Computed values

IrNiGe2 [Pmn21], (100)-oriented surface, slab thickness = 5.4 Å by PET-OMat-S (machine-learned potential) -> surface energy 1.45 J/m2
PtPb4 [Ccce], (001)-oriented surface, slab thickness = 13.3 Å by PBEsol -> surface energy 0.63 J/m2
CuSn4 [Ccce], (110)-oriented surface, slab thickness = 8.3 Å by revPBE (remark: doubtful: it includes the strain energy of another functional's geometry) -> surface energy 0.36 J/m2
hcp metallic rhodium, (0001)-oriented surface, slab thickness = 6.5 Å by PBE (remark: doubtful: it includes the strain energy of another functional's geometry) -> surface energy 2.01 J/m2
LaNiBP [P4/nmm], (100)-oriented surface, slab thickness = 8.1 Å by r2SCAN -> surface energy 1.20 J/m2
ordered Ga0.5Al0.5N [Pmn21], (100)-oriented surface, slab thickness = 4.7 Å by PBEsol -> surface energy 2.24 J/m2
W (wolfram), (111)-oriented surface, slab thickness = 22.8 Å by SevenNet-0 (machine-learned potential) -> surface energy 4.42 J/m2; vs observed: W (Im-3m): mean surface energy = 2.9 J/m² (crystal-vapor)
TiSiC2 [P3m1], (11-20) surface, 6.5 Å film by PET-MAD-S 1.6 (machine-learned potential) -> surface energy 2.16 J/m2
rock-salt sodium bromide, (110)-oriented surface, slab thickness = 4.3 Å by PBE+D4 -> surface energy 0.29 J/m2; vs observed: NaBr (Fm-3m): surface energy = 0.178 J/m² ((001) face, extrapolated to 0 K, cleavage or contact angle)
In2AlP2As [P3m1], (11-20) surface, 8.3 Å film by PET-OMAD-S (machine-learned potential) -> surface energy 0.65 J/m2
Cd4HgSSe4 [R3m], (11-20)-oriented surface, slab thickness = 4.3 Å by PBE (remark: doubtful: it includes the strain energy of another functional's geometry) -> surface energy 0.19 J/m2
zinc-blende copper monochloride [F-43m], (110)-oriented surface, slab thickness = 11.5 Å by PET-MAD-S 1.6+D3(BJ) (machine-learned potential) (remark: doubtful: the cells may differ in a second way, such as a distortion that only some of them made, so their differences needn't come from the stated change) -> surface energy 0.08 J/m2
CdHgSTe [P3m1], (11-20) surface, 6.5 Å film by PW91 (remark: doubtful: it includes the strain energy of another functional's geometry) -> surface energy 0.13 J/m2
AuCuSn2 [P-3m1], (10-10)-oriented surface, slab thickness = 7.5 Å by PBEsol (remark: doubtful: it includes the strain energy of another functional's geometry) -> surface energy 0.92 J/m2
AcN (actinium mononitride) [P63mc], (10-10)-oriented surface, slab thickness = 3.7 Å by r2SCAN -> surface energy 0.75 J/m2
ordered In0.4Ga0.6P [R3m], (11-20)-oriented surface, slab thickness = 5.9 Å by PBEsol -> surface energy 0.79 J/m2
Ba2LaNbO6 [C2/m], (010) surface, 9.1 Å film by PET-OMAD-S (machine-learned potential) -> surface energy 0.95 J/m2
stishovite (SiO2) [P42/mnm], (100) surface, 8.4 Å film by LDA (remark: doubtful: it includes the strain energy of another functional's geometry) -> surface energy 1.81 J/m2; vs observed: SiO2 (amorphous): mean surface energy = 0.27 J/m² (surface enthalpy)
scandium orthoaluminate perovskite, (001)-oriented surface, slab thickness = 7.5 Å by rigid-ion Morse (force field) -> surface energy 2.26 J/m2
ScInF6 [R-3], (10-10) surface, 4.9 Å film by r2SCAN (remark: doubtful: the cells may differ in a second way, such as a distortion that only some of them made, so their differences needn't come from the stated change) -> surface energy 0.58 J/m2
ilmenite-type ZnTiO3 [R-3], (11-20) surface, 5.1 Å film by PBEsol -> surface energy 1.07 J/m2
NiCu2 [Fm-3m], (111) surface, 15.9 Å film by PBE -> surface energy 1.02 J/m2
GaAl2P3 [Cc], (010)-oriented surface, slab thickness = 17.5 Å by PBE+D3(BJ) (remark: doubtful: it includes the strain energy of another functional's geometry) -> surface energy 1.07 J/m2
Al2Ru [Fm-3m], (110)-oriented surface, slab thickness = 10.2 Å by revPBE (remark: doubtful: it includes the strain energy of another functional's geometry) -> surface energy 1.35 J/m2